DFT results

| Compound | Case | Theory | d(O_ads–Mo_surf), shortest [Å] | Internal O-C bond length of the adsorbate [Å] | Internal C-H bond length of the adsorbate [Å] | Internal O-H bond length of the adsorbate [Å] |
|---|---|---|---|---|---|---|
| HCOOH adsorbed on Mo(110) precovered with 10.7 CO per nm² | 1.12 nm² cell | rev-vdW-DF2 | 2.26 | 1.28 | 1.09 | 1.01 |